According to HSE, Co at an interstitial site (Co<sub>i</sub>) in 3R-InSe has a distance from the Co atom to its nearest neighbour, Se (charge +2) of 2.39 Å and a distance from the Co atom to its nearest neighbour, Se (charge +1) of 2.60 Å.
According to HSE, a Co dopant on a Mg site (Co<sub>Mg</sub>) in MgZn<sub>3</sub>Se<sub>4</sub> (space group P-43m) (ordered alloy) has a distance from the Co atom to its nearest neighbour, Se (charge 0) of 2.45 Å and a displacement of the Co atom from the lattice site (charge 0) of 0.00 Å.